DFT results

With DFT-r2SCAN, we obtain for intermetallic CaAu2Zn2In (P-3m1) a ħω_p of 6.77 eV, an rms Fermi velocity ⟨v_F²⟩^(1/2) of 10.8 ×10⁵ m/s, a product of resistivity and mean free path of 12.0 ×10⁻¹⁶ Ω m², a ħω_p,min of 5.09 eV, a maximum plasma energy ħω_p of 7.47 eV and a product of bulk resistivity and mean free path (ρ_0λ) along the optimal axis of 10.3 ×10⁻¹⁶ Ω m². Calculations on Mo3RuBe8 (P3m1) with DFT-r2SCAN yield a ħω_p of 3.74 eV, an rms Fermi velocity ⟨v_F²⟩^(1/2) of 4.23 ×10⁵ m/s, a product of resistivity and mean free path of 15.9 ×10⁻¹⁶ Ω m², a ħω_p,min of 3.64 eV, a maximum plasma energy ħω_p of 3.93 eV and a product of bulk resistivity and mean free path (ρ_0λ) along the optimal axis of 14.8 ×10⁻¹⁶ Ω m². With DFT-r2SCAN, we obtain for the calcium yttrium sulfide CaY2S3 (Immm) a ħω_p of 5.08 eV, an rms Fermi velocity ⟨v_F²⟩^(1/2) of 7.88 ×10⁵ m/s, a product of resistivity and mean free path of 15.6 ×10⁻¹⁶ Ω m², a ħω_p,min of 4.23 eV, a maximum plasma energy ħω_p of 5.55 eV and a product of bulk resistivity and mean free path (ρ_0λ) along the optimal axis of 13.8 ×10⁻¹⁶ Ω m². With DFT-r2SCAN, we obtain for intermetallic Mg3AuBi (P21/m) a ħω_p of 4.25 eV, an rms Fermi velocity ⟨v_F²⟩^(1/2) of 7.23 ×10⁵ m/s, a product of resistivity and mean free path of 20.8 ×10⁻¹⁶ Ω m², a ħω_p,min of 3.60 eV, a maximum plasma energy ħω_p of 4.76 eV and a product of bulk resistivity and mean free path (ρ_0λ) along the optimal axis of 16.6 ×10⁻¹⁶ Ω m². Calculations on intermetallic Ba5Mg4Ga4 (I4/m) with DFT-r2SCAN yield a ħω_p of 2.14 eV, an rms Fermi velocity ⟨v_F²⟩^(1/2) of 2.78 ×10⁵ m/s, a product of resistivity and mean free path of 32.5 ×10⁻¹⁶ Ω m², a ħω_p,min of 1.92 eV, a maximum plasma energy ħω_p of 2.52 eV and a product of bulk resistivity and mean free path (ρ_0λ) along the optimal axis of 24.1 ×10⁻¹⁶ Ω m². With DFT-r2SCAN, we obtain for W3Mn8Al (P3m1) a ħω_p of 1.47 eV, an rms Fermi velocity ⟨v_F²⟩^(1/2) of 1.18 ×10⁵ m/s, a product of resistivity and mean free path of 28.6 ×10⁻¹⁶ Ω m², a ħω_p,min of 1.30 eV, a maximum plasma energy ħω_p of 1.56 eV and a product of bulk resistivity and mean free path (ρ_0λ) along the optimal axis of 25.8 ×10⁻¹⁶ Ω m². With DFT-r2SCAN, we obtain for intermetallic Mg3Ir (P63/mmc) a ħω_p of 4.95 eV, an rms Fermi velocity ⟨v_F²⟩^(1/2) of 7.10 ×10⁵ m/s, a product of resistivity and mean free path of 15.3 ×10⁻¹⁶ Ω m², a ħω_p,min of 4.83 eV, a maximum plasma energy ħω_p of 5.19 eV and a product of bulk resistivity and mean free path (ρ_0λ) along the optimal axis of 13.4 ×10⁻¹⁶ Ω m². Calculations on intermetallic Ca2Ag3AuAl4 (P-4m2) with DFT-r2SCAN yield a ħω_p of 5.65 eV, an rms Fermi velocity ⟨v_F²⟩^(1/2) of 7.86 ×10⁵ m/s, a product of resistivity and mean free path of 12.6 ×10⁻¹⁶ Ω m², a ħω_p,min of 4.47 eV, a maximum plasma energy ħω_p of 6.15 eV and a product of bulk resistivity and mean free path (ρ_0λ) along the optimal axis of 10.3 ×10⁻¹⁶ Ω m². With DFT-r2SCAN, we obtain for Zr2Pd9Au (P4/mmm) a ħω_p of 3.84 eV, an rms Fermi velocity ⟨v_F²⟩^(1/2) of 5.79 ×10⁵ m/s, a product of resistivity and mean free path of 21.8 ×10⁻¹⁶ Ω m², a ħω_p,min of 1.87 eV, a maximum plasma energy ħω_p of 4.52 eV and a product of bulk resistivity and mean free path (ρ_0λ) along the optimal axis of 16.1 ×10⁻¹⁶ Ω m². Calculations on Ti4GaC2Bi (P-6m2) with DFT-r2SCAN yield a ħω_p of 3.99 eV, an rms Fermi velocity ⟨v_F²⟩^(1/2) of 4.91 ×10⁵ m/s, a product of resistivity and mean free path of 16.1 ×10⁻¹⁶ Ω m², a ħω_p,min of 1.63 eV, a maximum plasma energy ħω_p of 4.75 eV and a product of bulk resistivity and mean free path (ρ_0λ) along the optimal axis of 11.6 ×10⁻¹⁶ Ω m². With DFT-r2SCAN, we obtain for intermetallic Ti2RhPtGa2 (P-6m2) a ħω_p of 4.01 eV, an rms Fermi velocity ⟨v_F²⟩^(1/2) of 3.83 ×10⁵ m/s, a product of resistivity and mean free path of 13.4 ×10⁻¹⁶ Ω m², a ħω_p,min of 3.54 eV, a maximum plasma energy ħω_p of 4.80 eV and a product of bulk resistivity and mean free path (ρ_0λ) along the optimal axis of 9.23 ×10⁻¹⁶ Ω m². Calculations on the hafnium zirconium ruthenium boride HfZr2Ru5B2 (P4/mbm) with DFT-r2SCAN yield a ħω_p of 3.38 eV, an rms Fermi velocity ⟨v_F²⟩^(1/2) of 3.38 ×10⁵ m/s, a product of resistivity and mean free path of 16.1 ×10⁻¹⁶ Ω m², a ħω_p,min of 3.33 eV, a maximum plasma energy ħω_p of 3.48 eV and a product of bulk resistivity and mean free path (ρ_0λ) along the optimal axis of 14.1 ×10⁻¹⁶ Ω m². Calculations on CaLaAu2 (Amm2) with DFT-r2SCAN yield a ħω_p of 4.01 eV, an rms Fermi velocity ⟨v_F²⟩^(1/2) of 4.76 ×10⁵ m/s, a product of resistivity and mean free path of 15.6 ×10⁻¹⁶ Ω m², a ħω_p,min of 2.66 eV, a maximum plasma energy ħω_p of 4.97 eV and a product of bulk resistivity and mean free path (ρ_0λ) along the optimal axis of 10.5 ×10⁻¹⁶ Ω m². Calculations on intermetallic Sc3Rh2Au (P4/mmm) with DFT-r2SCAN yield a ħω_p of 5.02 eV, an rms Fermi velocity ⟨v_F²⟩^(1/2) of 6.00 ×10⁵ m/s, a product of resistivity and mean free path of 12.6 ×10⁻¹⁶ Ω m², a ħω_p,min of 4.42 eV, a maximum plasma energy ħω_p of 6.05 eV and a product of bulk resistivity and mean free path (ρ_0λ) along the optimal axis of 9.34 ×10⁻¹⁶ Ω m². With DFT-r2SCAN, we obtain for the strontium rhodium titanium oxide Sr8Rh3TiO16 (I-42m) a ħω_p of 1.48 eV, an rms Fermi velocity ⟨v_F²⟩^(1/2) of 1.94 ×10⁵ m/s, a product of resistivity and mean free path of 52.2 ×10⁻¹⁶ Ω m², a ħω_p,min of 0.11 eV, a maximum plasma energy ħω_p of 1.81 eV and a product of bulk resistivity and mean free path (ρ_0λ) along the optimal axis of 35.0 ×10⁻¹⁶ Ω m². With DFT-r2SCAN, we obtain for intermetallic Li5Mg2Ag5 (C2/m) a ħω_p of 5.94 eV, an rms Fermi velocity ⟨v_F²⟩^(1/2) of 8.73 ×10⁵ m/s, a product of resistivity and mean free path of 13.2 ×10⁻¹⁶ Ω m², a ħω_p,min of 5.68 eV, a maximum plasma energy ħω_p of 6.21 eV and a product of bulk resistivity and mean free path (ρ_0λ) along the optimal axis of 11.8 ×10⁻¹⁶ Ω m². With DFT-r2SCAN, we obtain for AgMnOTe (P4/nmm) a ħω_p of 3.63 eV, an rms Fermi velocity ⟨v_F²⟩^(1/2) of 6.74 ×10⁵ m/s, a product of resistivity and mean free path of 27.3 ×10⁻¹⁶ Ω m², a ħω_p,min of 0.11 eV, a maximum plasma energy ħω_p of 4.44 eV and a product of bulk resistivity and mean free path (ρ_0λ) along the optimal axis of 18.2 ×10⁻¹⁶ Ω m². Calculations on intermetallic TiCu6Al6 (Immm) with DFT-r2SCAN yield a ħω_p of 3.80 eV, an rms Fermi velocity ⟨v_F²⟩^(1/2) of 5.49 ×10⁵ m/s, a product of resistivity and mean free path of 20.1 ×10⁻¹⁶ Ω m², a ħω_p,min of 3.24 eV, a maximum plasma energy ħω_p of 4.55 eV and a product of bulk resistivity and mean free path (ρ_0λ) along the optimal axis of 14.1 ×10⁻¹⁶ Ω m². Calculations on the yttrium copper silicide YCu4Si2 (Cmmm) with DFT-r2SCAN yield a ħω_p of 6.13 eV, an rms Fermi velocity ⟨v_F²⟩^(1/2) of 8.75 ×10⁵ m/s, a product of resistivity and mean free path of 11.8 ×10⁻¹⁶ Ω m², a ħω_p,min of 5.72 eV, a maximum plasma energy ħω_p of 6.72 eV and a product of bulk resistivity and mean free path (ρ_0λ) along the optimal axis of 10.3 ×10⁻¹⁶ Ω m². Calculations on TiIn (P4/mmm) with DFT-r2SCAN yield a ħω_p of 2.55 eV, an rms Fermi velocity ⟨v_F²⟩^(1/2) of 3.62 ×10⁵ m/s, a product of resistivity and mean free path of 31.4 ×10⁻¹⁶ Ω m², a ħω_p,min of 2.54 eV, a maximum plasma energy ħω_p of 2.57 eV and a product of bulk resistivity and mean free path (ρ_0λ) along the optimal axis of 29.0 ×10⁻¹⁶ Ω m². Calculations on theta-CuAl2 with DFT-r2SCAN yield a ħω_p of 8.58 eV, an rms Fermi velocity ⟨v_F²⟩^(1/2) of 11.3 ×10⁵ m/s, a product of resistivity and mean free path of 7.94 ×10⁻¹⁶ Ω m², a ħω_p,min of 8.38 eV, a maximum plasma energy ħω_p of 8.98 eV and a product of bulk resistivity and mean free path (ρ_0λ) along the optimal axis of 7.03 ×10⁻¹⁶ Ω m². With DFT-r2SCAN, we obtain for intermetallic Y3Ru3InGa8 (Pm-3m) a ħω_p of 3.30 eV, an rms Fermi velocity ⟨v_F²⟩^(1/2) of 4.64 ×10⁵ m/s and a product of resistivity and mean free path of 22.9 ×10⁻¹⁶ Ω m². With DFT-r2SCAN, we obtain for Ca3PuS4 (P4/mmm) a ħω_p of 1.12 eV, an rms Fermi velocity ⟨v_F²⟩^(1/2) of 2.37 ×10⁵ m/s, a product of resistivity and mean free path of 101 ×10⁻¹⁶ Ω m², a ħω_p,min of 0.29 eV, a maximum plasma energy ħω_p of 1.36 eV and a product of bulk resistivity and mean free path (ρ_0λ) along the optimal axis of 69.7 ×10⁻¹⁶ Ω m². With DFT-r2SCAN, we obtain for intermetallic Ag6Zn6In (P6/mmm) a ħω_p of 5.89 eV, an rms Fermi velocity ⟨v_F²⟩^(1/2) of 10.2 ×10⁵ m/s, a product of resistivity and mean free path of 15.3 ×10⁻¹⁶ Ω m², a ħω_p,min of 5.65 eV, a maximum plasma energy ħω_p of 6.34 eV and a product of bulk resistivity and mean free path (ρ_0λ) along the optimal axis of 13.8 ×10⁻¹⁶ Ω m².